{"formula": "(10-10) face of α-quartz SiO2 carrying 7.6 vicinal silanol groups per nm²", "case": "etch step (*O)3SiF + HF(g) → (*O)2SiF2 + *OH (HF breaking the Si-O back bond), 1.31 nm² cell", "xc": "transition-state theory on RPBE//r2SCAN+rVV10", "remark": "r2SCAN+rVV10 missed its lab check on barriers; a lower path may exist", "log₁₀ of the barrier-crossing rate (s⁻¹ per free site) from the gas phase at 25 °C and 1 Torr": -27.8, "log₁₀ of the barrier-crossing rate (s⁻¹ per free site) from the gas phase at 250 °C and 1 Torr": -15.0, "log₁₀ of the barrier-crossing rate (s⁻¹ per free site) from the gas phase at 600 °C and 1 Torr": -8.1, "log₁₀ of the surface reaction rate constant k (s⁻¹) from the adsorbed state at 25 °C": -21.6, "log₁₀ of the surface reaction rate constant k (s⁻¹) from the adsorbed state at 250 °C": -7.1}
{"formula": "(110) surface of germanium with every outermost atom terminated by a single fluorine atom", "case": "etch step (*Ge)(*GeF)2GeF + H2O(g) → (*Ge)(*GeF)GeF(OH) + *GeHF (H2O breaking the Ge-Ge chain bond), 1.36 nm² cell", "xc": "transition-state theory on r2SCAN+rVV10", "remark": "this method missed its lab check on barriers", "log₁₀ of the barrier-crossing rate (s⁻¹ per free site) from the gas phase at 25 °C and 1 Torr": -14.4, "log₁₀ of the barrier-crossing rate (s⁻¹ per free site) from the gas phase at 250 °C and 1 Torr": -7.6, "log₁₀ of the barrier-crossing rate (s⁻¹ per free site) from the gas phase at 600 °C and 1 Torr": -3.8, "log₁₀ of the surface reaction rate constant k (s⁻¹) from the adsorbed state at 25 °C": -13.1, "log₁₀ of the surface reaction rate constant k (s⁻¹) from the adsorbed state at 250 °C": -2.3, "log₁₀ of the surface reaction rate constant k (s⁻¹) from the adsorbed state at 600 °C": 3.5}
{"formula": "2×2 adatom structure of clean Si(111)", "case": "reaction Si3H8(g) → Si3H7* + H* (dissociative adsorption; Si3H7 goes to the Si rest atom and H to the Si adatom) at an adatom and the nearest rest atom (bare Si and bare Si), 1.54 nm² cell", "xc": "transition-state theory on rev-vdW-DF2//r2SCAN+rVV10", "remark": "r2SCAN+rVV10 missed its lab check on barriers; a lower path may exist", "log10 r (r in s⁻¹ per free site), from the gas phase at 1 Torr and 400 °C": -0.5, "log10 r (r in s⁻¹ per free site), from the gas phase at 1 Torr and 600 °C": -0.2, "log10 r (r in s⁻¹ per free site), from the gas phase at 1 Torr and 800 °C": 0.0, "log10 r (r in s⁻¹ per free site), from the gas phase at 1 Torr and 1000 °C": 0.2, "log10 k (s⁻¹) for barrier crossing from the adsorbed state, 400 °C": 7.5, "log10 k (s⁻¹) for barrier crossing from the adsorbed state, 600 °C": 8.5}